Simulation summary

HSE12s gives CrIr2Te4 [C2/m] a largest local magnetic moment (spin contribution) of 3.878 Bohr magnetons.